First-principles data

## zinc-blende ZnSe, Zn-site In, charge +1, atom: Se with 3 Zn at 2.49 Å and 1 In at 2.59 Å, 2.6 Å from the defect
r2SCAN ΔSCF results
remark: such values missed their lab check, which had only other elements
core-level Se 3d binding-energy shift (relative to the perfect crystal): 0.61 eV
initial-state part of the Se 3d shift (relative to the perfect crystal): 0.69 eV
final-state (screening) part of the Se 3d shift (relative to the perfect crystal): -0.08 eV